Simulation summary

ZnNi3C (Pm-3m) was studied in optB88-vdW, where its density of states within about 0.2 eV of the Fermi level equals 0.959 states/eV per atom.